First-principles data

Compound & Symmetry & Functional & Result \\
\hline
Ba$_{2}$O$_{7}$V$_{2}$ & P-1, no. 2 & DFT (r2SCAN) & rms displacement at 298 K (Ba, a) 0.107 Å; rms displacement at 298 K (Ba, b) 0.113 Å; rms displacement at 298 K (Ba, c) 0.097 Å; rms displacement at 298 K (V, a) 0.095 Å; rms displacement at 298 K (V, b) 0.093 Å; rms displacement at 298 K (V, c) 0.087 Å \\
double perovskite Ca$_{2}$InO$_{6}$Os & - & DFT (r2SCAN) & rms displacement at 298 K (Ca, a) 0.083 Å; rms displacement at 298 K (Ca, b) 0.077 Å; rms displacement at 298 K (Ca, c) 0.087 Å; rms displacement at 298 K (In, a) 0.063 Å; rms displacement at 298 K (In, b) 0.060 Å; rms displacement at 298 K (In, c) 0.065 Å \\
AgF$_{6}$IrZn & P-31c, no. 163 & DFT (r2SCAN) & rms displacement at 298 K (Ag, c) 0.117 Å; rms displacement at 298 K (Ag, perpendicular to c) 0.132 Å; rms displacement at 298 K (Zn, c) 0.155 Å; rms displacement at 298 K (Zn, perpendicular to c) 0.107 Å; rms displacement at 298 K (Ir, c) 0.129 Å; rms displacement at 298 K (Ir, perpendicular to c) 0.098 Å \\
CoO & R-3m & r2SCAN+U & rms displacement at 298 K (Co, c) 0.069 Å; rms displacement at 298 K (Co, perpendicular to c) 0.066 Å; rms displacement at 298 K (O, c) 0.075 Å; rms displacement at 298 K (O, perpendicular to c) 0.075 Å \\
Co$_{3}$Rb$_{2}$S$_{4}$ & Ibam, no. 72 & DFT (r2SCAN) & rms displacement at 298 K (Rb, a) 0.142 Å; rms displacement at 298 K (Rb, b) 0.139 Å; rms displacement at 298 K (Rb, c) 0.141 Å; rms displacement at 298 K (Co, a) 0.106 Å; rms displacement at 298 K (Co, b) 0.108 Å; rms displacement at 298 K (Co, c) 0.114 Å \\
Fe$_{2}$(C$_{2}$O$_{4}$)(HPO$_{4}$)$_{2}$·2H$_{2}$O & P-1, no. 2 & r2SCAN+U+rVV10 & rms displacement at 298 K (O, a) 0.119 Å; rms displacement at 298 K (O, b) 0.115 Å; rms displacement at 298 K (O, c) 0.113 Å \\
F$_{4}$PbPd & I4/mcm, no. 140 & DFT (r2SCAN) & rms displacement at 298 K (Pb, c) 0.110 Å; rms displacement at 298 K (Pb, perpendicular to c) 0.101 Å; rms displacement at 298 K (Pd, c) 0.091 Å; rms displacement at 298 K (Pd, perpendicular to c) 0.100 Å; rms displacement at 298 K (F, c) 0.132 Å; rms displacement at 298 K (F, perpendicular to c) 0.138 Å \\
BiO$_{6}$TaZr & P-31c, no. 163 & DFT (r2SCAN) & rms displacement at 298 K (O, c) 0.093 Å; rms displacement at 298 K (O, perpendicular to c) 0.089 Å \\